First-principles data

With PBE+U, we obtain for LaCdCr3O7 in Cmm2 a net magnetic moment of 0.75 μB/atom.
Calculations on MnPbO3 in R-3c (at 2.5 GPa) with r²SCAN yield a net magnetic moment of 0.61 μB/atom.
Calculations on Ba2TiMnO6 in #123 with TPSS (remark: not the ground state) yield a net magnetic moment of 0.30 μB/atom.
With PBE, we obtain for CeTi2Ga2Sb in P4mm (at 1 GPa) a net magnetic moment of 0.15 μB/atom.
With WC, we obtain for CrSn2 in #181 (remark: not the ground state) a net magnetic moment of 1.13 μB/atom.
Calculations on SiVP3 in Pnma with PBE yield a net magnetic moment of 0.40 μB/atom.
Calculations on CoNi2TeO6 in #146 with PBE yield a net magnetic moment of 0.30 μB/atom.
With PBEsol, we obtain for HfTi2VO8 in #47 (uniaxially strained by -2% along [001]) a net magnetic moment of 0.08 μB/atom.
Calculations on Co6GeSi5 in #25 (uniaxially strained by -1.5% along [001]) with PBE yield a net magnetic moment of 0.23 μB/atom.
With r²SCAN, we obtain for RuTaO4 in Cmmm a net magnetic moment of 0.18 μB/atom.
Calculations on HfZrVSe6 in #156 with r²SCAN yield a net magnetic moment of 0.22 μB/atom.
Calculations on brunogeierite (GeFe2O4) (pressure: 12 GPa) with revPBE yield a net magnetic moment of 1.14 μB/atom.
With rev-vdW-DF2, we obtain for MnSTe in #187 (lattice fixed to that of ReSTe) a net magnetic moment of 0.45 μB/atom.
Calculations on CrWVO6 in #113 (+2.4% isotropic strain within the (001) plane) with PBE yield a net magnetic moment of 0.55 μB/atom.
Calculations on ErNi4Ag in F-43m (-1.5% biaxial strain in the (001) plane) with r²SCAN (remark: doubtful: the run may have ended in a false, metastable or unconverged electronic or spin state) yield a net magnetic moment of 0.73 μB/atom.
With LDA, we obtain for HfFe6Ga6 in #71 (under biaxial strain of +3% in the (001) plane, other dimensions fixed) a net magnetic moment of 0.76 μB/atom.